phonons alone in r2SCAN, at 300 K predicts that orthorhombic Hf<sub>3</sub>CN<sub>2</sub> [No. 71] has a r2SCAN electron mean free path at 300 K of 8.0 nm.

phonons alone in r2SCAN, at 300 K predicts that cubic perovskite BaNbO3 [Pm-3m] has a r2SCAN electron mean free path at 300 K of 16.0 nm.